DFT results

compound, symmetry, system, expt., functional, remark, result
InAl2As3, P3m1, "(11-20) surface, 8.2 Å film", -, HSE06@PBE, -, calculated smallest direct gap 2.114 eV
TaNbW₂Se₈, No. 25, "V_{Se}⁰ (site 4 of 4), 24-atom cell, from the pure elements", -, PET-MAD-S 1.6 (machine-learned potential), doubtful: it includes the strain energy of another functional's geometry, formation energy E_f 3.70 eV
α-tin, No. 227, -, -, PBEsol, -, DOS near E_F (about ±0.4 eV) 0.085 states/eV per atom
BiNbS₂Se₂, No. 6, "2D slab, 2 layers", -, PBE+D3(BJ), doubtful, E_vac − E_CBM 5.32 eV
Au₃CuIn₂, No. 99, -, -, SevenNet-0 (machine-learned potential), -, VRH shear modulus G 8.37 GPa; Young's modulus (Voigt–Reuss–Hill average) 24.39 GPa; C11 93.03 GPa; C12 89.75 GPa; C13 95.20 GPa; C33 165.1 GPa
InGaSeTe, No. 156, "2D slab, 2 layers", -, PBE+D3(BJ), -, average nearest-neighbor distance ⟨d_NN⟩ 2.643 Å; vertical distance between the top and bottom atoms 13.67 Å; avg. interlayer spacing 8.487 Å
Zr₃Al, -, "thin film exposing the (111) face, about 8 Å thick", -, PBE+rVV10L, -, work function Φ 4.13 eV
stishovite (silica), No. 136, "(0 0 1) slab, 4.0 Å film", SiO2 (amorphous): ionisation energy = 9.4 eV, LDA, -, valence band maximum below the vacuum level 7.14 eV